First-principles data

compound, symmetry, case, method, remark, isotropic ⁶⁹Ga hyperfine coupling a [MHz], axial ⁶⁹Ga hyperfine coupling b (A∥ = a + 2b) [MHz]
wurtzite gallium nitride, -, "nitrogen-site arsenic next to nitrogen-site arsenic, charge +1, spin 1/2, about Cs symmetry, nucleus: Ga with 4 N at 1.95 to 1.96 Å, 3.31 Å from the atom with the most spin, mean of 2 alike", r2SCAN on HSE06 geometries, the isotropic part lacks core polarization; in a test radical the isotropic part was over 25% off the all-electron value, -6.58, 0.88
beta-gallium oxide, "C2/m, No. 12", "gallium-site lithium next to oxygen-site nitrogen, charge 0, spin 1/2, on the O site with 3 Ga at a mean 1.91 Å and the Ga site with 6 O at a mean 2.00 Å, about C1 symmetry, nucleus: Ga with 5 O at 1.94 to 2.03 Å and 1 N at 2.11 Å, 2.11 Å from the atom with the most spin", DD-PBE0 on HSE06 geometries, the isotropic part lacks core polarization, -56.6, 1.21